Task: estimate the r²SCAN result for Cu$_3$ZnAl$_2$ (No. 74).
Answer: ΔH$_f$ -0.19 eV/atom

Q: What does GGA-PBEsol give for Bi$_2$O$_2$Se (bismuth oxyselenide) (No. 15) (remark: without LO-TO splitting)?
A: The highest optical phonon frequency at Γ is 461 cm⁻¹.

Task: estimate the mBEEF result for an atomically thin sheet of TeAsCl (No. 186) (N = 2 layers) (remark: doubtful).
Answer: electron affinity (EA) 7.12 eV

Task: estimate the HSE result for a neutral H interstitial (H$_{\mathrm{i}}$) in YCu$_6$Ge$_2$ (No. 123) (36-atom simulation cell).
Answer: near-Fermi-level density of states (DOS, window half-width ≈ 0.4 eV) 0.234 states/eV per atom

Q: What does HISS give for Ca$_2$CdSbBi(100) surface (No. 36) (7.0 Å thick)?
A: The calculated minimum direct band gap is 0.623 eV.

Q: What does r²SCAN+D3(BJ) give for Sb substituting for Se (next to 1 Cu and 1 Nb) in KCu2NbSe4 (Pm) (1 in 16)?
A: The M$_{tot}$ per cell is 1 μB and the max. atomic spin moment m$_s$ is 0.244 μB.

Task: estimate the WC result for ordered Mg$_{0.5}$Cd$_{0.5}$S(010) surface (No. 33) (12.2 Å thick).
Answer: electron affinity (EA) 3.92 eV

Task: estimate the GGA-PBEsol result for Nb$_5$W$_4$ (No. 139).
Answer: mean atomic volume 16.6 Å³ per atom

Task: estimate the HSE result for GeAs$_2$Te$_4$ (No. 166).
Answer: calculated largest energy gap near the Fermi level 0.464 eV and calculated energy gap between occupied and unoccupied states 0.464 eV

Q: What does r²SCAN+rVV10 give for LaNiO$_6$I(11$\bar{2}$0) surface (No. 149) (10.4 Å thick)?
A: The total magnetic moment per atom is 0.11 Bohr magnetons per atom.

Q: What does GGA-PBEsol give for a neutral Cu-on-Ni antisite defect (Cu$_{\mathrm{Ni}}$) (site 2 of 4) in RhNi$_4$CuAl$_6$ (No. 38) (24-atom supercell, elemental reference states)?
A: The formation energy is 0.86 eV.

Q: What does r²SCAN give for Pd$_2$Co$_2$Ni$_2$Si$_3$ (No. 38) (remark: doubtful: a missing or small moment may come from starting with too little spin, or none)?
A: The crystallographic density D$_x$ is 8.235 g/cm^3, the ⟨d$_{NN}$⟩ is 2.291 Å, the length of lattice vector a is 3.522 Å, the lattice parameter b is 10.01 Å and the c-axis length is 6.090 Å.

Task: estimate the vdW-DF-cx result for MoSi$_2$O$_6$(001) surface (No. 15) (7.3 Å thick).
Answer: electron affinity (EA) 5.75 eV

Task: estimate the LDA result for an Ag substitutional on Cd (Ag$_{\mathrm{Cd}}$) in CsMg$_2$Cd$_2$As$_3$ (No. 47) (1 in every 8 substituted) (remark: doubtful: it includes the strain energy of another functional's geometry).
Answer: energy of substitution 0.75 eV

Q: What does HSE give for the (010) surface of Hf2WTiO8 (Cmm2) (10.1 Å film) (remark: doubtful)?
A: The electron affinity (EA) is 4.01 eV.

Task: estimate the GLLB-SC result for a Na substitutional on Li (Na$_{\mathrm{Li}}$) in LiScIrSb (No. 216) (25% Na doping).
Answer: calculated largest energy gap near the Fermi level 0.829 eV and calculated energy gap between occupied and unoccupied states 0.829 eV

Task: estimate the HSE result for the (110) surface of NbN (I41md) (4.1 Å film) (remark: doubtful).
Answer: WF 2.62 eV
In experiments on NbN (phase not stated), the work function is 3.92 eV.

Q: What does PBEsol+DMFT give for FeCo$_5$Ni$_2$ (No. 139)?
A: The largest persistent d-electron local moment in the paramagnet is 1.998 μB and the largest instantaneous d-electron local moment is 2.483 μB.

Task: estimate the HSE result for BaTa$_2$O$_6$ (barium metatantalate) (No. 12).
Answer: length of lattice vector a 9.992 Å, lattice parameter b 3.902 Å and c-axis length 7.880 Å

Q: What does GGA-PBEsol give for the (10-10) surface of TiMo2 (P-3m1) (7.6 Å film)?
A: The near-Fermi-level density of states (DOS, window half-width ≈ 0.2 eV) is 0.912 states/eV per atom.

Task: estimate the GGA-PBEsol result for Mg$_5$Au$_3$ (No. 140).
Answer: B$_0$ 75 GPa

Q: What does PBEsol+SOC give for a Re substitutional on Si (Re$_{\mathrm{Si}}$) in thortveitite-type yttrium pyrosilicate (1 in every 6 substituted)?
A: The M$_{tot}$ per cell is 0.907 μB, the max. atomic spin moment m$_s$ is 0.677 μB and the maximum on-site orbital magnetic moment (absolute value) is 0.095 μB.

Q: What does LDA give for a Ni substitutional on vanadium (Ni$_{\mathrm{V}}$) (site 1 of 4) in ZrTiV$_2$N$_4$ (No. 160) (25% Ni doping)?
A: The near-Fermi-level density of states (DOS, window half-width ≈ 0.4 eV) is 0.601 states/eV per atom, the near-E$_F$ spin polarization is -6.51 %, the M$_{tot}$ per cell is 1.039 μB and the max. atomic spin moment m$_s$ is 0.832 μB.

Task: estimate the r²SCAN result for MgYScAl(110) surface (No. 216) (5.0 Å thick).
Answer: ⟨d$_{NN}$⟩ 2.950 Å, film thickness (nucleus to nucleus) 3.328 Å and separation of the closest pair of atoms 2.857 Å